Computed values

## AuPd2Zn (P4/mmm)
HISS results
remark: doubtful: it relaxed to a cell whose proportions differ from the given one's by over 8%
density of states within about 0.2 eV of the Fermi energy: 0.185 states/eV per atom
Fermi-surface average of v_F: 9.598 10⁵ m/s

## HfNbV₂C₄ (Cmmm)
r²SCAN results
density of states within about 0.2 eV of the Fermi energy: 0.503 states/eV per atom